DFT results

Q: What does DFT-LDA give for TaIrCuNi3 (R3m) (remark: doubtful: it includes the strain energy of another functional's geometry)?
A: The TaIrCu$_4$–TaIrNi$_4$ mixing energy (F$\bar{4}$3m endmembers as reference) is 10.48 meV atom⁻¹.